Calculated properties

## Ru adatom on a freestanding 2H-MoS₂ monolayer
rev-vdW-DF2 results
favored charge state with the Fermi energy at the gap centre: 0.00 e

## Te-substitutional As in freestanding ML 2H-MoTe₂
rev-vdW-DF2 results
favored charge state with the Fermi energy at the gap centre: -1 e

## complex of Mn_W and a nearby H adatom in unsupported monolayer 2H-WSe₂
dielectric-dependent range-separated hybrid r2SCAN results
favored charge state with the Fermi energy at the gap centre: 0.00 e
most positive thermodynamically stable charge: 1 e
lower limit of the stable charge-state range: -1 e

## Al_Sn point defect in suspended monolayer 1T-SnS₂
rev-vdW-DF2 results
favored charge state with the Fermi energy at the gap centre: -1 e

## interstitial W atom inside a free-standing 2H-WS₂ monolayer at +2% biaxial strain
dielectric-dependent range-separated hybrid r2SCAN results
favored charge state with the Fermi energy at the gap centre: 0.00 e
most positive thermodynamically stable charge: 1 e
lower limit of the stable charge-state range: 0.00 e

## Ti on Mo's site in free-standing monolayer 2H-MoSe2
dielectric-dependent range-separated hybrid r2SCAN results
favored charge state with the Fermi energy at the gap centre: -1 e
most positive thermodynamically stable charge: 1 e
lower limit of the stable charge-state range: -2 e

## Ni_i (intralayer) in free-standing monolayer 1T-PtSe₂
r2SCAN+rVV10 results
favored charge state with the Fermi energy at the gap centre: 0.00 e

## Zr_i (intralayer) in free-standing monolayer 1T-ZrSe₂
dielectric-dependent range-separated hybrid r2SCAN results
remark: a further charge may be stable
favored charge state with the Fermi energy at the gap centre: 2 e
most positive thermodynamically stable charge: 2 e
lower limit of the stable charge-state range: 0.00 e

## bismuth-doped phosphorene, bismuth on the phosphorus site, free-standing monolayer
HSE results
favored charge state with the Fermi energy at the gap centre: 0.00 e
single stable charge state: 0.00 e

## adatom of H on the S face on free-standing monolayer WSSe (Janus 2H)
dielectric-dependent range-separated hybrid r2SCAN results
favored charge state with the Fermi energy at the gap centre: 1 e
most positive thermodynamically stable charge: 1 e
lower limit of the stable charge-state range: -1 e

## cadmium on the boron site in freestanding monolayer h-BN
dielectric-dependent range-separated hybrid r2SCAN results
favored charge state with the Fermi energy at the gap centre: -1 e
most positive thermodynamically stable charge: 1 e
lower limit of the stable charge-state range: -1 e

## freestanding InSe monolayer with one Se atom replaced by SH
HSE results
favored charge state with the Fermi energy at the gap centre: 1 e
most positive thermodynamically stable charge: 1 e
lower limit of the stable charge-state range: -1 e

## interstitial of Se within the atomic layer of unsupported monolayer 2H-MoSSe (Janus)
dielectric-dependent range-separated hybrid r2SCAN results
favored charge state with the Fermi energy at the gap centre: 0.00 e
most positive thermodynamically stable charge: 2 e
lower limit of the stable charge-state range: -1 e